formula, symmetry, case, theory, remark, "overall reaction energy, normalised to the number of atoms removed [eV]"
periodic bulk crystal of AlF₃, R-3c, etch reaction AlF3(s) + 3 NH3(g) → Al(NH2)3(g) + 3 HF(g), ωB97M-V//r2SCAN+rVV10, only r2SCAN+rVV10 has a lab check's verdict, 6.19
"fluorinated α-Al2O3(0001), with 10.2 F per nm²", -, "reaction Al* + 3 F* + Sn(acac)2(g) → Al vacancy + AlF2(acac)(g) + SnF(acac)(g) at a top Al atom (originally bonded to 3 F and 3 O), in a rebuilt form of the surface, 1.37 nm² cell", ωB97M-V//r2SCAN+rVV10, "r2SCAN+rVV10 missed its lab check on which materials etch; the starting site has a lower form; the surface has many rebuilt forms, and lower ones may exist", 3.22
bulk LaF3, P-3c1, etch reaction LaF3(s) + CH4(g) → LaF2(CH3)(g) + HF(g), ωB97M-V//r2SCAN+rVV10, only r2SCAN+rVV10 has a lab check's verdict, 7.57
chlorinated monoclinic HfO₂(1̄11) surface at a Cl coverage of 9.2 nm⁻², -, "reaction Hf* + 4 Cl* + 4 H2(g) → Hf vacancy + HfH4(g) + 4 HCl(g) at a top Hf atom (originally bonded to 4 O and 3 Cl), 1.31 nm^2 surface supercell", ωB97M-V//r2SCAN+rVV10, r2SCAN+rVV10 missed its lab check on which materials etch; includes the strain of a crowded layer; may include a rearrangement of the surface, 10.03
periodic bulk crystal of YF₃, Pnma, etch reaction YF3(s) + HNMe2(g) → YF2(NMe2)(g) + HF(g), r2SCAN+rVV10, -, 6.20
surface-fluorinated monoclinic ZrO₂(1̄11) (F coverage: 18.0 atoms/nm²), -, "reaction Zr* + 4 F* + 4 SiCl4(g) → Zr vacancy + ZrCl4(g) + 4 SiFCl3(g) at a top Zr atom (originally bonded to already come out onto the surface, 6.4 Å from its site, and has 6 F), rebuilt surface structure, A_cell = 1.33 nm²", ωB97M-V//r2SCAN+rVV10, "r2SCAN+rVV10 missed its lab check on which materials etch; the surface has many rebuilt forms, and lower ones may exist; the surface is metastable, as it has a lower form", 1.32
HfF₄(100) surface, -, "reaction Hf* + 4 F* + 3 HNMe2(g) → Hf vacancy + HfF(NMe2)3(g) + 3 HF(g) at a top Hf atom (originally bonded to 6 F), 1.52 nm^2 surface supercell", ωB97M-V//r2SCAN+rVV10, r2SCAN+rVV10 missed its lab check on which materials etch, 7.12
a-AlOF, -, "reaction Al* + 3 F* + HBr(g) → Al vacancy + AlF2Br(g) + HF(g) at a top Al atom (originally bonded to 4 F and 2 O), rebuilt surface structure, A_cell = 1.39 nm²", ωB97M-V//r2SCAN+rVV10, r2SCAN+rVV10 missed its lab check on which materials etch; one site of one small amorphous model, 5.61
MgCl₂(101̄4) surface, -, "reaction Mg* + 2 Cl* + CH4(g) → Mg vacancy + MgCl(CH3)(g) + HCl(g) at a top Mg atom (originally bonded to 5 Cl), 1.56 nm^2 surface supercell", HSE06-D3(BJ)//r2SCAN+rVV10, r2SCAN+rVV10 missed its lab check on which materials etch, 5.65
"surface-fluorinated β-Ga₂O₃(010), 11.6 F nm⁻²", -, "reaction Ga* + 3 F* + 2 Hacnac(g) → Ga vacancy + GaF(acnac)2(g) + 2 HF(g) (acnac = 4-iminopent-2-en-2-olate) at a top Ga atom (originally bonded to 3 F and 2 O), 1.37 nm^2 surface supercell", HSE06-D3(BJ)//r2SCAN+rVV10, "r2SCAN+rVV10 missed its lab check on which materials etch; the surface is metastable, as it has a lower form", 3.17
periodic bulk crystal of MgO, Fm-3m, etch reaction MgO(s) + 2 HCl(g) + 2 NH3(g) → MgCl2(NH3)2(g) + H2O(g), ωB97M-V//r2SCAN+rVV10, only r2SCAN+rVV10 has a lab check's verdict, -0.89
"fluorinated wurtzite ZnO(10-10), with 11.9 F per nm²", -, "reaction Zn* + 2 F* + 2 Htfac(g) → Zn vacancy + Zn(tfac)2(g) + 2 HF(g) (tfac = trifluoroacetylacetonate) at a top Zn atom (originally bonded to 4 F and 1 O), 1.34 nm² cell", RPBE//r2SCAN+rVV10, "r2SCAN+rVV10 missed its lab check on which materials etch; the surface is metastable, as it has a lower form", 0.84